r2SCAN+rVV10 predicts that BF3 adsorbed on amorphous SiO2 with 4.1 Si-CH3 per nm² (coverage 0.69 per nm², intact) (remark: one small patch, and a learned potential made the glass; at best metastable, as a reacted form is lower in r2SCAN+rVV10) has a shortest nonbonded distance from adsorbate B to surface O of 2.28 Å and a largest change in B-F bond length on adsorption of 0.011 Å.